{"formula": "W3Pb", "sg": "Cmcm", "xc": "r²SCAN", "volume [Å^3/atom]": 19.8}